Calculated properties

compound & symmetry & system & theory & total spin moment per cell [Bohr magnetons] & maximum local spin moment [Bohr magnetons] \\
\hline
NiCdF6 & R-3 & neutral Ni vacancy, 32-atom cell & EV93 & 3.996 & 0.696 \\